Computed values

[a learned potential] orthorhombic Eu2Pd5AuH (Pmmm, orthorhombic): MLIP-relaxed energy of the most stable alternative polymorph from a structure search relative to the MLIP-relaxed crystal = -27 meV atom⁻¹
[a learned potential] alpha-ferric oxide: MLIP-relaxed energy of the most stable alternative polymorph from a structure search relative to the MLIP-relaxed crystal = 21 meV atom⁻¹
[a learned potential] monoclinic cadmium disulfate (C2, monoclinic): MLIP-relaxed energy of the most stable alternative polymorph from a structure search relative to the MLIP-relaxed crystal = -15 meV atom⁻¹
[a learned potential] CsFeO2 (Ima2): MLIP-relaxed energy of the most stable alternative polymorph from a structure search relative to the MLIP-relaxed crystal = -4 meV atom⁻¹